DFT results

osmium germanide OsGe2 (C2/m) by r²SCAN -> RMS Fermi velocity v_F,rms 2.00 10⁵ m/s, plasma frequency along the a axis 0.74 eV, plasma energy along the b direction 0.64 eV, plasma frequency ω_p along c 1.06 eV
ZnGeN2 (I-42d), temperature: 300 by Boltzmann equation in PET-MAD, on a structure that the potential relaxed and DFT didn't -> ratio of coherences' conductivity κ_C to total lattice thermal conductivity at 300 K (Boltzmann equation, machine-learned force field) 0.56 %, relative contribution of four-phonon processes to the scattering of heat-carrying modes at 300 K, from the Boltzmann transport equation with a machine-learned potential 3.5 %, MLIP-BTE mean free path Λ_50 at 50% thermal conductivity accumulation at 300 K 302.6 nm, a-axis lattice thermal conductivity at 300 K (BTE, machine-learned potential) 62.42 W/m-K, κ_ph,b (300 K, MLIP + BTE) 62.42 W/m-K, κ_ph ∥ c (300 K, BTE, ML potential) 67.49 W/m-K
magnesium cadmium sulfide MgCdS2 (P3m1) by r2SCAN+rVV10 -> theoretical energy gap 2.0 eV
zinc nickel oxide Zn7NiO8 (R3m), temperature: 300 by r2SCAN+U -> 4-phonon to total scattering rate ratio τ_4ph⁻¹/τ_tot⁻¹ for heat-carrying modes (phonon BTE, r2SCAN+U, 300 K) 9.2 %, Λ_50 (r2SCAN+U phonon BTE, 300 K) 4.9 nm, gain in phonon thermal conductivity at 300 K with a single isotope per element (r2SCAN with a Hubbard U) 3.0 %
La3GaO6 (Cmc21) by DD-r2SCANH with spin-orbit coupling -> theoretical energy gap 6.5 eV
GaInCdGeN4 (Pc) by QSGW -> theoretical energy gap 2.6 eV
scandium vanadium boride ScVB3 (Cmcm) by r²SCAN -> K_0 184 GPa
KAu8Ga14 (I4/mmm), (107) surface by r2SCAN+rVV10 -> specific surface energy 0.9 J/m2
W2Si3As3S4 (P-6) by r2SCAN+D4 -> ΔE_f -0.5 eV/atom
AgAuGaAlTe4 (I-4), temperature: 600, bands: hse06, carriers: holes, doping: 19 by phonons at Γ and the response to a field (r2SCAN+rVV10) -> static dielectric constant ε_s (AMSET input) 13.3, effective polar phonon frequency in energy units 12 meV
AlSbTe (Pnma) by HSE06 -> theoretical energy gap 1.4 eV
intermetallic Mg2InGa4 (Imm2) by r²SCAN -> width of the photon-energy range with indefinite permittivity 0.00 eV, chroma in the L*a*b* color space 1, color coordinate L* 88, a* -1, b* value -1, smallest eigenvalue of the plasma frequency tensor 3.47 eV
half-Heusler IrTaGe (100) surface by r2SCAN+rVV10 (remark: may be polar) -> specific surface energy 3.1 J/m2
Ba2LaGaSe5 (Ima2), (010) surface by r²SCAN -> specific surface energy 0.5 J/m2
YTh3C2As2 (R-3m) by r²SCAN -> net magnetization 0.0 Bohr magnetons per atom
As4S3 (R3m) by r2SCAN+rVV10 -> net magnetization 0.0 Bohr magnetons per atom